Q: What does HSE06+SOC give for an In0.375Al0.4375Ga0.1875As/Al0.625Ga0.375As0.375Sb0.625 heterostructure, coherently strained to (001)-oriented InP?
A: The conduction-band edge of the second layer above that of the first layer is 0.577 eV, the valence-band edge of the first layer above that of the second layer is -0.468 eV, the theoretical bandgap of the first layer is 1.28 eV and the theoretical bandgap of the second layer is 1.38 eV.

Q: What does r2SCAN+rVV10 with HSE06 band edges give for MoSi2N4 on SnS2?
A: The conduction-band edge of the top layer above that of the bottom layer is 1.35 eV.

Task: estimate the r2SCAN+rVV10 with HSE06 band edges result for the AgCoO2(10-12)/Te(10-10) interface.
Answer: valence-band edge of the film above that of the substrate -1.44 eV and conduction-band edge of the film above that of the substrate 0.939 eV

Task: estimate the r2SCAN+rVV10 result for Zn(0001) on a Rb2Se(111) substrate (remark: this method failed a lab check: work of separation).
Answer: work of separation W_sep 0.368 J m-2